Computed values

Q: What does DFT (r2SCAN) give for RbNbOCl4 (space group P4, No. 75)?
A: The bulk modulus B is 17 GPa.

Q: What does DFT (PBE) give for Cs3MoF6 (space group P21/c, No. 14)?
A: The magnetization M is 0.00 Bohr magnetons per atom.